Calculated properties

compound & space group & case & functional & remark & result \\
\hline
Al-doped monoclinic HfO$_2$ (P21/c) with Al on 6.25% of cation sites and charge-compensating vacancies on 1.56% of O sites & - & epitaxially strained to the (001) plane of the polar phase at -2% biaxial strain, in its own lowest-energy orientation, single Hf$_{30}$Al$_2$O$_{63}$ SQS & r2SCAN & not checked against measurements & energy referenced to the polar Pca21 film -47.0 meV per formula unit \\
amorphous SiO2 with 4.1 OH per nm² & - & MoOCl4 adsorbed, 1.45 nm² cell & transition-state theory on optB88-vdW//r2SCAN+rVV10 & not checked against measurements; one patch of a glass that a learned potential made; the slab has a lower form & Arrhenius activation energy E$_a$,des for desorption of the intact molecule, T = 250 °C 0.85 eV; log10 of the rate coefficient for molecular desorption in s⁻¹ at 150 °C 7.3; log10 of the rate coefficient for molecular desorption in s⁻¹ at 250 °C 9.3; log10 of the rate coefficient for molecular desorption in s⁻¹ at 350 °C 10.6; log10 of the rate coefficient for molecular desorption in s⁻¹ at 450 °C 11.5 \\
bare Ru(0001) surface & - & reaction [C2H5O]* + Hf(NMe2)4 → NMe2* + [C2H5O]Hf(NMe2)3 (Hf(NMe2)4 = tetrakis(dimethylamido)hafnium) at a full inhibitor layer of ethanol (bound by EtOH → C2H5O* + ½ H2; 5.7 per nm²), less one molecule per cell,, supercell area of 1.57 nm² & r2SCAN+rVV10 & not checked against measurements; the separated products may be too high & ΔE$_{rxn}$ (separated reactants → separated products) 0.11 eV \\
RhAl & Pm-3m & randomly placed Al vacancies, 6.1 per 100 lattice sites, or 12% of the Al sites, atoms at rest, averaged over directions & LDA + Kubo-Greenwood on PBEsol geometries & not checked against measurements; over 15% unsure, as the sampled cells differ; the extrapolation to zero broadening is over 20% unsure & residual (zero-temperature) resistivity 21.7 μΩ·cm; ρ$_{res}$/c (c = defect concentration) 3.5 μΩ cm per % of sites \\
a-InGaZnO$_4$ at a low density of 5.53 g/cm³ & - & O atom (neighbours Zn at 2.09 Å (which has 4 O), In at 2.28 Å (6 O), In at 2.30 Å (6 O), In at 2.40 Å (5 O), In at 2.46 Å (5 O); H at 2.10 Å; 2.1 Å from the defect) with the most spin in its sphere at interstitial H (charge 0; as H on metal; nearest metals Zn at 1.8 Å, In at 2.2 Å, In at 3.0 Å, Zn at 3.1 Å and Zn at 3.3 Å) & r2SCAN & a learned potential made the glass; the structure isn't a minimum in HSE06; this form is never the stable one in HSE06 & local s spin magnetization inside the PAW sphere 0.009 electrons; p component of the local spin magnetization in the PAW sphere 0.250 electrons \\
sapphire (aluminum(III) oxide) & - & Co$_{i}$, total magnetic moment 0 μB for q = -1 and 1 μB for q = -2 & DD-r2SCAN & a lower electronic state was found; such values missed their lab check & lattice relaxation energy in charge state -1, starting from the relaxed structure of charge state -2 3.34 eV \\
gas-phase reaction Zr(MeCp)2Me(OMe) + HF → Zr(MeCp)2MeF + MeOH & - & - & transition-state theory on r2SCAN-D4//PBE0-D3(BJ) & not checked against measurements; the reactants first form a complex; the barrier from the reactants' complex may be much higher & base-10 logarithm of the per-molecule reaction rate in s⁻¹ at 200 °C and p(co-reactant) = 100 Pa 5.9; base-10 logarithm of the per-molecule reaction rate in s⁻¹ at 300 °C and p(co-reactant) = 100 Pa 5.2; base-10 logarithm of the per-molecule reaction rate in s⁻¹ at 400 °C and p(co-reactant) = 100 Pa 4.7 \\
NO adsorbed on Si-terminated Mo5Si3(110) & - & - & optB88-vdW//rev-vdW-DF2 & the same calculation in rev-vdW-DF2 missed its lab check on binding energies & adsorption free energy in the harmonic approximation at 200 °C and 10 Pa -1.55 eV; adsorption free energy in the harmonic approximation at 300 °C and 10 Pa -1.29 eV; adsorption free energy in the harmonic approximation at 400 °C and 10 Pa -1.03 eV \\
gaseous benzotriazole⁺ & - & doublet, cation of: benzotriazole & ωB97X-D3(BJ) & - & lowest Hirshfeld spin population on one N atom that bears no H 0.01; highest Hirshfeld spin population on one N atom that bears no H 0.06 \\
bare TiN(100) & - & reaction RuO4 → RuO3* + O* at a full inhibitor layer of isopropanol (bound by iPrOH → C3H7O* + ½ H2; 5.0 per nm²), 1.78 nm² cell, gas at 10 Pa & transition-state theory on optB88-vdW//r2SCAN+rVV10 & not checked against measurements; from a constrained structure, not a true saddle; its electronic state is in doubt; other bonds change too; the product can fall back, so it assumes a further step that takes 1 s; with estimated vibrations & log10(r$_{net}$ / s⁻¹) per site at 150 °C, competing reactions neglected -6.9; log10(r$_{net}$ / s⁻¹) per site at 250 °C, competing reactions neglected -5.4; log10(r$_{net}$ / s⁻¹) per site at 350 °C, competing reactions neglected -4.4 \\
HfZrO4 & Pc & Sc on Hf's site next to interstitial H, polar orthorhombic phase, Hf and Zr in alternate (001) planes, charge +1, C1 symmetry, local vibrational mode: the highest of 3, mainly a stretch of O-H & RPBE at r2SCAN's lattice & - & mode frequency (harmonic) 3417 cm-1 \\
amorphous Si3N4 & - & one Ar atom, at one cell's bottleneck, in a ring of 5 Si and 5 N atoms, centred 2.03 Å from the nearest atom of the undisturbed glass, closest contact Ar to Si 2.40 Å & r2SCAN on r2SCAN+rVV10 geometries & not checked against measurements; a learned potential made the glass; bonds of the glass change & gas permeation barrier, taken as the maximum insertion energy along the easiest path through the glass with respect to the free gas 7.07 eV; diffusion barrier (highest point on the lowest-barrier path through the glass, relative to the lowest-energy site) 5.82 eV \\
am-In$_2$O$_3$ & - & O atom (bonded to 3 In; 3.46 Å from the defect) at an O vacancy holding two H (charge 0; as two H on metals; the missing O was bonded to 4 In; nearest metals In at 2.0 Å, In at 2.1 Å, In at 2.9 Å, In at 3.2 Å and In at 3.6 Å) & HSE06 on r2SCAN geometries & such values missed their lab check; a learned potential made the glass; the structure isn't a minimum in HSE06 & ¹⁷O C_Q 4.59 MHz \\
H interstitial in amorphous In-Ga-Zn-O (In:Ga:Zn = 4:1:1) & - & sample #5 (174 atoms), Fermi level at the CBM, relative to ½H$_2$ & DD-PBE0 & a learned potential made the glass; not checked against measurements; corrected for the glass's own relaxation & defect formation energy at the lowest-energy site, q = +1 -0.87 eV \\
short-circuited NbN(111)/ZnO(0001)/NbN(111) capacitor with a wurtzite film and Nb-terminated electrodes & - & 8 cation planes thick, rock-salt NbN strained to fit the film, single domain, planes counted from the interface that the polarization points away from & r2SCAN+rVV10 & not checked against measurements; an interface reacted & out-of-plane component of the cation–anion relative polar displacement for cation layer 1 0.66 angstrom; out-of-plane component of the cation–anion relative polar displacement for cation layer 2 0.67 angstrom; out-of-plane component of the cation–anion relative polar displacement for cation layer 3 0.66 angstrom; out-of-plane component of the cation–anion relative polar displacement for cation layer 4 0.65 angstrom; out-of-plane component of the cation–anion relative polar displacement for cation layer 5 0.64 angstrom; out-of-plane component of the cation–anion relative polar displacement for cation layer 6 0.64 angstrom \\
As dangling bond with one As, one Ga and one In back-bond near the Al$_2$O$_3$/As-terminated In$_{0.5}$Ga$_{0.5}$As(001) interface & - & 1.4 Å into the In0.5Ga0.5As from interface 2, the lower As-terminated (001) face of In0.5Ga0.5As against Al2O3, total charge 0, reaction: among the atoms of As• + HCl, a step that breaks As-H and forms As-H & HSE06 & one path at one site in one model; the dangling bond's spin starts on another atom; not checked against measurements & total-energy change from initial to final state -0.06 eV \\
the gas-phase reaction Nb(NEt2)5 + H2O → Nb(NEt2)4(OH) + HNEt2 & - & - & transition-state theory on ωB97M-V//PBE0-D3(BJ) & not checked against measurements; the barrier from the reactants' complex may be much higher & base-10 logarithm of the per-molecule reaction rate in s⁻¹ at 200 °C and p(co-reactant) = 100 Pa 0.6; base-10 logarithm of the per-molecule reaction rate in s⁻¹ at 300 °C and p(co-reactant) = 100 Pa 0.8; base-10 logarithm of the per-molecule reaction rate in s⁻¹ at 400 °C and p(co-reactant) = 100 Pa 1.0 \\
the product complex of the gas-phase ligand exchange MoCl5 + AlH(CH3)2 → MoHCl4 + Al(CH3)2Cl & - & doublet & PBE0-D3(BJ)//ωB97X-D3(BJ) & not checked against measurements & enthalpy change from the free reactants at 298 K -196.2 kJ mol⁻¹ \\
SnPtY & Pnma & crystal structure from r2SCAN, cell edges b, a, c in order of increasing length & PBEsol & - & G/A (ballistic) across (001) 0.327 ×10¹⁵ S/m²; G/A (ballistic) across (100) 0.347 ×10¹⁵ S/m²; G/A (ballistic) across (010) 0.512 ×10¹⁵ S/m²; G/A (ballistic) across (110) 0.463 ×10¹⁵ S/m²; G/A (ballistic) across (101) 0.341 ×10¹⁵ S/m²; G/A (ballistic) across (011) 0.482 ×10¹⁵ S/m² \\
gaseous MoO2Cl & - & name: chlorodioxomolybdenum & ωB97M-V//ωB97X-D3(BJ) & a ground state's spin is unsure & Mo(4d) character of the attached electron's orbital at the anion's equilibrium geometry 64 %; O(2p) character of the attached electron's orbital at the anion's equilibrium geometry 20 %; Cl(3p) character of the attached electron's orbital at the anion's equilibrium geometry 9 %; weight of the relaxed anion's excess-electron orbital outside the span of the occupied free-atom shells 6 %; r$_{rms}$ of the extra electron's orbital in the relaxed anion 1.5 angstrom \\
Ta(NMe2)5 adsorbed on Si(100)-(2×1), with one NH2 and one H on each dimer, and every NH2 on the same side of the row & - & undissociated, 0.85 molecules/nm² & r2SCAN+rVV10 & - & Bader charge on the adsorbate (net, positive for electron loss) -0.01 e; vacuum level shift ΔE$_{vac}$ due to adsorption -0.17 eV \\
antipolar orthorhombic Pbca Hf$_{0.75}$Zr$_{0.25}$O$_2$ with 1.56% uncompensated O vacancies on the O sites & - & zero external stress, random alloy modelled by one Hf$_{24}$Zr$_8$O$_{63}$ SQS & r2SCAN & not checked against measurements & relative energy with respect to the ferroelectric Pca2_1 phase -14.6 meV per formula unit \\
amorphous Ga-Zn oxide (Ga:Zn = 2:1) & - & O atom (bonded to 2 Ga and 2 Zn; 3.00 Å from the defect) at an O vacancy (charge 0; the missing O was bonded to 2 Ga and 1 Zn; nearest metals Ga at 1.5 Å, Ga at 1.7 Å, Zn at 2.2 Å, Ga at 3.2 Å and Ga at 3.3 Å) & r2SCAN & such values missed their lab check; a learned potential made the glass & ¹⁷O C_Q -3.34 MHz; asymmetry parameter of the nuclear quadrupole interaction 0.34 \\
amorphous In-Ga-Zn oxide (In:Ga:Zn = 5:1:3) & - & O atom (bonded to 2 In and 2 Zn; 2.98 Å from the defect) at an O vacancy (charge 0; the missing O was bonded to 1 Ga and 2 Zn; nearest metals Ga at 1.6 Å, Zn at 1.7 Å, Zn at 1.8 Å, In at 3.0 Å and Ga at 3.4 Å) & r2SCAN & not checked against measurements; a learned potential made the glass; with the core hole its sign may differ & initial-state O 1s core-level binding energy shift relative to the O average in the defect-free film -0.01 eV; O 1s binding energy shift in the initial-state approximation, relative to the same atom without the defect 0.15 eV \\